DFT results

HSE06 run on Zn/Si co-substituted wurtzite Al₀.₆₇Sc₀.₃₃N with cation-site fractions of 8.33% Zn and 8.33% Si, zero pressure, one Al₂₄Sc₁₆Si₄Zn₄N₄₈ SQS (remark: the same calculation in r2SCAN+rVV10 missed its lab check) finished: electromechanical coupling coefficient k_t² = 19.8 %
r2SCAN+rVV10 run on Y- and Nb-codoped o-HfO₂ (Pca2₁), Y at 6.25% and Nb at 6.25% of the cation sublattice, zero pressure, one Hf₂₈Y₂Nb₂O₆₄ SQS (remark: not checked against measurements) finished: a-axis lattice constant = 5.240 Å, lattice parameter b = 5.030 Å, unit-cell dimension along the c axis = 5.056 Å
rev-vdW-DF2 run on CH3NC adsorbed on Si-terminated MnP-type RhSi(011) (axes b < a < c) finished: sum of net atomic Bader charges over the adsorbate = -0.70 e, ΔΦ_ads at an area of 1.58 nm² per adsorbate = -0.32 eV, top harmonic vibrational frequency of the adsorbed species = 3042 cm-1
LDA run on wurtzite AlN with 33.3% Y on the cation sublattice, (0001) monodomain film, in-plane biaxial strain -3%, a single quasi-random Al₃₂Y₁₆N₄₈ configuration (remark: not checked against measurements) finished: piezoelectric modulus e33 = 1.47 C/m2, piezoelectric modulus e31 = -0.98 C/m2, piezoelectric modulus e15 = -0.81 C/m2, effective piezoelectric stress coefficient e31,f of a clamped film = -1.73 C/m2
HSE06 ΔSCF on r2SCAN+rVV10 geometries run on gaseous ethylene (C2H4), C atom (bonded to 2 H and C; one of 2 alike), isolated gas-phase molecule finished: vacuum-referenced C 1s core-level binding energy calibrated against one experimental peak = 290.85 eV, carbon 1s core-electron binding energy shift (ΔCEBE) from C bonded to 4 H in gaseous CH₄ = 0.01 eV
r2SCAN+rVV10//rev-vdW-DF2 run on dissociation of adsorbed AlH₃Cl into adsorbed AlH₂Cl and H on W(110) (remark: the same calculation in rev-vdW-DF2 missed its lab check) finished: intrinsic activation energy of the surface step, from the adsorbed reactant = 0.04 eV
r2SCAN+rVV10 run on polar orthorhombic (Pca21) ZrO2 with Ge on 6.25% of the cation sites, stress-free, one quasi-random Zr30Ge2O64 cell, single domain, axis 1 the long one and 3 along the polarization as counted from fluorite (remark: not checked against measurements) finished: piezoelectric modulus e33 = -1.89 C/m2, piezoelectric modulus e31 = -2.29 C/m2, piezoelectric modulus e32 = -2.16 C/m2, piezoelectric modulus e15 = -0.39 C/m2, piezoelectric modulus e24 = 1.04 C/m2
scalar-relativistic r2SCAN run on isolated N⁰–Sc⁰ atom pair, lowest-energy state found, with respect to the isolated atoms (remark: not checked against measurements) finished: E_int at R = 0.1 Å = 10773.2 eV, E_int at R = 0.125 Å = 7559.4 eV, E_int at R = 0.15 Å = 5569.1 eV, E_int at R = 0.2 Å = 3273.7 eV, E_int at R = 0.25 Å = 2051.9 eV, E_int at R = 0.3 Å = 1356.5 eV
r2SCAN+rVV10 run on rutile TiO2, (100) film clamped to the lattice of SnO2, space group Pnn2, the ideal rutile cell's axes (remark: not checked against measurements) finished: a-axis lattice constant = 4.352 Å, b = 4.747 Å, length of lattice vector c = 3.201 Å, unit-cell volume per formula unit (V/Z) = 33.06 Å^3
HSE06 run on an O vacancy with added S near the interface of amorphous HfO2 on amorphous In2O3, 1.0 Å into the amorphous HfO2 from interface 1 (remark: one site in one model) finished: total spin magnetization in charge state +4 = 0.00 Bohr magnetons, length of the shortest bond formed by the S atom, with O, charge state +4 = 1.539 Å, IAO partial charge on S (charge state +4) = 0.98 e
HSE06 on r2SCAN+rVV10 geometries run on a vacancy of O at the 180° domain wall on (010) in polar orthorhombic (Pca21) HfO2, with the tetragonal pattern reversed and the polar layers in register, which is locally Pbca, charge +2, defect at (0.25, 0.75, 0.25) of the non-polar parent's cell, 3-fold O site, one defect per 106 Å² of wall, wall moving with oxygen crossing the cation plane (remark: not checked against measurements; uncorrected for its images' field, which can attract the wall) finished: barrier to the wall stepping through the defect in the more favourable direction = 1.600 eV, energy barrier for the domain wall to step through the defect in the harder direction = 1.678 eV, maximum cumulative energy rise as the domain wall passes the defect, easier direction = 2.062 eV, overall DW propagation barrier across the defect site (harder direction) = 2.064 eV
RPBE run on delta-TaN (remark: the lattice has imaginary phonons at 295 K in one or more functionals) finished: cell parameter a = 4.4392 Å [experiment: a = 4.385 Å (NaCl type, prepared at high pressure)]